yttrium aluminum oxide YAl3O6 [R3, #146], +1.5% uniaxial strain along [0001] / WC / energy relative to the unstrained cell: 1.816 meV/atom / uniaxial stress, positive in tension: 4.001 GPa
stannite Cu2CdGeSe4 [I-42m, #121], -0.8% uniaxial strain along [100] / AM05 / energy relative to the unstrained cell: 0.150 meV/atom / uniaxial stress, positive in tension: -0.264 GPa
gallium arsenide GaAs [P4_2/mnm, #136], +3.6% biaxial strain in the (001) plane / SCAN+rVV10 / energy relative to the unstrained cell: 25.26 meV/atom / mean in-plane stress, positive in tension: 4.462 GPa
Hf2TiS5Se [Cm, #8], +4.5% uniaxial strain along [100], other dimensions held / PET-OMAD-S+D3(BJ) (machine-learned potential) / energy relative to the unstrained cell: 6.544 meV/atom / uniaxial stress, positive in tension: 2.106 GPa
Y-Al compound YAl2 [P6/mmm, #191], -1% biaxial strain in the (0001) plane / DFT (LDA) (remark: doubtful) / energy relative to the unstrained cell: 2.207 meV/atom
Al6P2AsSb3 [P3m1, #156], +3% biaxial strain in the (11-20) plane, other dimensions held / PET-OMAD-S (machine-learned potential) / energy relative to the unstrained cell: 19.62 meV/atom / mean in-plane stress, positive in tension: 3.914 GPa
rutile SnO2, -0.8% uniaxial strain along [110] / AM05 / energy relative to the unstrained cell: 0.924 meV/atom / uniaxial stress, positive in tension: -2.643 GPa
lutetium copper oxide LuCuO2 [R-3m, #166], +2% biaxial strain in the (10-10) plane, other dimensions held / r²SCAN+D3(BJ)-ATM / energy relative to the unstrained cell: 12.67 meV/atom / mean in-plane stress, positive in tension: 6.753 GPa
cubic InN, +1.6% biaxial strain in the (001) plane / DFT (r2SCAN) / energy relative to the unstrained cell: 3.038 meV/atom / mean in-plane stress, positive in tension: 2.026 GPa
In5As4Sb [I-4, #82], +3.6% shear strain between [001] and [110] / DFT (r2SCAN) / energy relative to the unstrained cell: 4.219 meV/atom / shear stress: 1.276 GPa
BaLuO6I [P312], +2% biaxial strain in the (0001) plane / MACE-MPA-0 (machine-learned potential) / energy relative to the unstrained cell: 8.409 meV/atom / mean in-plane stress, positive in tension: 3.832 GPa
Ge5Si2C [P3m1, #156], +1.5% uniaxial strain along [11-20] / hybrid DFT (HSE06) / energy relative to the unstrained cell: 1.975 meV/atom / uniaxial stress, positive in tension: 2.182 GPa